In3GaAs2Sb2 in Pmm2, #25, +1% [010] uniaxial strain by PET-OMat-S (machine-learned potential) → strain energy Es 0.587 meV per atom, uniaxial stress σ (positive in tension) 0.597 GPa
Ag3Al5 in Cm, #8, -2% (001) biaxial strain by EAM (force field) → strain energy Es 6.380 meV per atom, average in-plane normal stress (+ tensile, − compressive) -3.166 GPa
PrTiGe in P4/nmm, #129, +0.8% (100) biaxial strain by SevenNet-l3i5 (machine-learned potential) → strain energy Es 0.847 meV per atom, average in-plane normal stress (+ tensile, − compressive) 0.736 GPa
LaAuGa6 in P4/mmm, #123, under biaxial strain of +3% in the (001) plane, other dimensions fixed by PET-OMAD-S (machine-learned potential) → strain energy Es 15.25 meV per atom, average in-plane normal stress (+ tensile, − compressive) 3.873 GPa
rock-salt BaO in Fm-3m, #225, +4.5% shear, axes [001] and [110] by rigid-ion Morse (force field) → strain energy Es 2.253 meV per atom, σ_shear 0.772 GPa
Pt2Al3 in P-3m1, #164, -2.4% [0001] uniaxial strain by MEAM (force field) → strain energy Es 7.841 meV per atom, uniaxial stress σ (positive in tension) -6.694 GPa
Au8Ag in I4/mmm, +0.5% uniaxial strain along [110] by r2SCAN (remark: doubtful: the k-mesh, or the interpolation on it, may be too coarse) → strain energy Es 0.191 meV per atom, uniaxial stress σ (positive in tension) 0.685 GPa
SrCaNb2O6 in Pmn21, #31, +1.5% [010] uniaxial strain by PET-OMat-S (machine-learned potential) → strain energy Es 1.417 meV per atom, uniaxial stress σ (positive in tension) 2.296 GPa
antiperovskite Ba3SnO in Pm-3m, -1.5% uniaxial strain along [001] by r2SCAN → strain energy Es 1.677 meV per atom, uniaxial stress σ (positive in tension) -1.022 GPa
ordered Sn0.5Ge0.25Si0.25 in R-3m, #166, +2.4% (11-20) biaxial strain by PBEsol (remark: doubtful) → strain energy Es 10.03 meV per atom
MnPt6In in P4/mmm, +5.4% shear strain between [110] and [001] by PET-OMat-S (machine-learned potential) → strain energy Es 10.30 meV per atom, σ_shear 3.913 GPa
La2Zr2O7 in Fd-3m, #227, -1.2% (111) biaxial strain by r2SCAN → strain energy Es 4.293 meV per atom, average in-plane normal stress (+ tensile, − compressive) -4.064 GPa